Calculated properties

C26H18Br4CuN4O2 (space group #2) by r2SCAN+rVV10 -> mean Bader basin volume V_Bader of N 13.9 Å^3, mean Bader basin volume V_Bader of H 5.9 Å^3, mean Bader basin volume V_Bader of Cu 12.1 Å^3, mean Bader basin volume V_Bader of C 9.7 Å^3, mean Bader basin volume V_Bader of O 13.9 Å^3, mean Bader basin volume V_Bader of Br 38.9 Å^3
calcium peroxide (space group #139) by DFT (r2SCAN) -> ab-plane hole mass 2.6 m_0, effective hole mass along the crystallographic c axis 1.7 m_0
Ti4Mn3Ga (space group #47) by DFT (r2SCAN) -> plasma frequency 3.75 eV, root-mean-square Fermi velocity 3.18 ×10⁵ m/s, ρ·λ 12.1 ×10⁻¹⁶ Ω m², ωp,min 3.00 eV, maximum Drude plasma frequency 4.53 eV, product of resistivity and electron mean free path along the most favourable axis 8.23 ×10⁻¹⁶ Ω m²
Al2VO(BO3)2 (space group R32) by r2SCAN+U -> mean atomic volume 12.1 Å³ per atom